{"formula": "TiSnPt2Se8", "sg": "#156", "case": "point defect Ga_Sn, 1-in-4 replacement", "xc": "HSE06+D3(BJ)", "density of states within about 0.4 eV of the Fermi energy [states/eV per atom]": 0.137}
{"formula": "Ti4In2C", "sg": "I41/amd", "case": "Nb substituting for Ti (13-fold site), 1 in 16", "xc": "DFT (PBEsol)", "density of states within about 0.4 eV of the Fermi energy [states/eV per atom]": 0.739}
{"formula": "NbWV2S8", "sg": "#156", "case": "point defect O_i^{0}, periodic cell with 36 atoms", "xc": "r2SCAN+D3(BJ)", "density of states within about 0.4 eV of the Fermi energy [states/eV per atom]": 0.235, "spin polarization P close to the Fermi level [%]": -29.81, "cell spin magnetic moment [μB]": 8.092, "largest atomic spin magnetic moment [μB]": 0.995}
{"formula": "NbW3S7Se", "sg": "P3m1", "xc": "r2SCAN+rVV10", "density of states within about 0.4 eV of the Fermi energy [states/eV per atom]": 0.202}
{"formula": "Au2Zn3Sn2", "sg": "#194", "case": "point defect Cu_Au (11-fold site), 1-in-12 replacement", "xc": "optB88-vdW", "density of states within about 0.4 eV of the Fermi energy [states/eV per atom]": 0.323}
{"formula": "Nb6RhAu", "sg": "#200", "case": "point defect Zr_Nb, 1-in-24 replacement", "xc": "r2SCAN+SOC", "density of states within about 0.4 eV of the Fermi energy [states/eV per atom]": 0.933}
{"formula": "Sc3PtGa5", "sg": "P-62m", "case": "neutral Sc vacancy, 27-atom cell", "xc": "r2SCAN+SOC", "density of states within about 0.4 eV of the Fermi energy [states/eV per atom]": 0.321}
{"formula": "TaPt2SSe5", "sg": "#156", "xc": "DFT-LDA", "density of states within about 0.4 eV of the Fermi energy [states/eV per atom]": 0.284}
{"formula": "La8SiGe5", "sg": "I-4", "case": "neutral N interstitial, 28-atom cell", "xc": "HSE06 hybrid DFT", "remark": "doubtful: the average over energy may be far from the value at the Fermi level itself, and can even change the other way", "density of states within about 0.4 eV of the Fermi energy [states/eV per atom]": 0.376}
{"formula": "Ru2IrCuAl4", "sg": "P4/mmm", "xc": "vdW-DF3-opt1", "density of states within about 0.4 eV of the Fermi energy [states/eV per atom]": 0.319}
{"formula": "Sr2Pd4Zn3Al", "sg": "P-4m2", "case": "neutral Pd vacancy (site 1 of 3), 30-atom cell", "xc": "r2SCAN+rVV10", "density of states within about 0.4 eV of the Fermi energy [states/eV per atom]": 0.376}
{"formula": "Ru3Co3Ge2Si4", "sg": "#38", "case": "point defect Co_Ge^{0}, periodic cell with 36 atoms", "xc": "HSE06 hybrid DFT", "density of states within about 0.4 eV of the Fermi energy [states/eV per atom]": 0.236, "spin polarization P close to the Fermi level [%]": 31.05, "cell spin magnetic moment [μB]": 10.63, "largest atomic spin magnetic moment [μB]": 1.756}
{"formula": "HfTi4C5", "sg": "#87", "case": "point defect V_Ti^{0}, periodic cell with 40 atoms", "xc": "TM", "density of states within about 0.4 eV of the Fermi energy [states/eV per atom]": 0.236}
{"formula": "Y2RuNi", "sg": "#225", "case": "point defect V_Ru^{0}, periodic cell with 32 atoms", "xc": "r2SCAN meta-GGA", "density of states within about 0.4 eV of the Fermi energy [states/eV per atom]": 0.576}
{"formula": "TaGe2", "sg": "P3212", "case": "Ni substituting for Ge, 1 in 18", "xc": "HSE06 hybrid DFT", "remark": "doubtful: the average over energy may be far from the value at the Fermi level itself, and can even change the other way", "density of states within about 0.4 eV of the Fermi energy [states/eV per atom]": 0.253}
{"formula": "Ti5Ni4P4", "sg": "#2", "xc": "HSE06 hybrid DFT", "density of states within about 0.4 eV of the Fermi energy [states/eV per atom]": 0.468}
{"formula": "osmium monosilicide", "sg": "#221", "xc": "rMS-RPBEl", "density of states within about 0.4 eV of the Fermi energy [states/eV per atom]": 0.143}
{"formula": "Ir7NiSn2Ge2", "sg": "#8", "xc": "r2SCAN meta-GGA", "density of states within about 0.4 eV of the Fermi energy [states/eV per atom]": 0.625, "enthalpy of mixing ΔH_mix from the C2/m end members Ir7NiGe4 and Ir7NiSn4 [meV per atom]": 5.081}
{"formula": "Nb3CN2", "sg": "R32", "case": "Ta substituting for Nb (site 1 of 2), 1 in 24", "xc": "r2SCAN+SOC", "density of states within about 0.4 eV of the Fermi energy [states/eV per atom]": 0.350}
{"formula": "Sc4CuAuAg6", "sg": "#107", "xc": "HSEsol", "density of states within about 0.4 eV of the Fermi energy [states/eV per atom]": 0.290}
{"formula": "Mg3ScZr2", "sg": "#12", "case": "point defect V_Mg^{0} (next to 8 Mg, 2 Sc and 2 Zr), periodic cell with 36 atoms", "xc": "WC", "density of states within about 0.4 eV of the Fermi energy [states/eV per atom]": 0.968}
{"formula": "MgHf2Zr", "sg": "#99", "xc": "BLYP", "density of states within about 0.4 eV of the Fermi energy [states/eV per atom]": 0.919}
{"formula": "V3B2", "sg": "#127", "case": "point defect Cd_V (12-fold site), 1-in-18 replacement", "xc": "r2SCAN+SOC", "density of states within about 0.4 eV of the Fermi energy [states/eV per atom]": 0.395}
{"formula": "Fe3PbGe2", "sg": "#191", "xc": "PBEsol+SOC", "density of states within about 0.4 eV of the Fermi energy [states/eV per atom]": 1.071, "largest atomic spin magnetic moment [μB]": 1.231, "maximum absolute m_orb over all atomic sites [μB]": 0.042}
{"formula": "TaZn2", "sg": "#194", "case": "point defect In_Zn (6-fold site), 1-in-24 replacement", "xc": "HSE12", "density of states within about 0.4 eV of the Fermi energy [states/eV per atom]": 0.291}
{"formula": "LaZrN2", "sg": "#166", "case": "point defect C_i^{0}, periodic cell with 28 atoms", "xc": "AM05", "density of states within about 0.4 eV of the Fermi energy [states/eV per atom]": 0.249}
{"formula": "TiNbMo6", "sg": "#123", "xc": "HSE06 hybrid DFT", "density of states within about 0.4 eV of the Fermi energy [states/eV per atom]": 0.533}
{"formula": "ZrIr2Pt", "sg": "#123", "xc": "r2SCAN meta-GGA", "density of states within about 0.4 eV of the Fermi energy [states/eV per atom]": 0.497}
{"formula": "Nb10Ge7", "sg": "#162", "case": "point defect V_Ge^{0} (6-fold site), periodic cell with 34 atoms", "xc": "r2SCAN meta-GGA", "density of states within about 0.4 eV of the Fermi energy [states/eV per atom]": 0.593}
{"formula": "Y3NiAl3Ge2", "sg": "#157", "case": "point defect Ge_Al^{0}, periodic cell with 27 atoms", "xc": "r2SCAN meta-GGA", "density of states within about 0.4 eV of the Fermi energy [states/eV per atom]": 0.411}
{"formula": "RhPt5Zn6", "sg": "#10", "case": "point defect V_Zn^{0} (next to 6 Pt, 2 Rh and 4 Zn), periodic cell with 24 atoms", "xc": "r2SCAN meta-GGA", "density of states within about 0.4 eV of the Fermi energy [states/eV per atom]": 0.321}
{"formula": "HfZrCN", "sg": "P3m1", "case": "P substituting for C (site 1 of 3), 16.7% P", "xc": "HISS+SOC", "density of states within about 0.4 eV of the Fermi energy [states/eV per atom]": 0.190}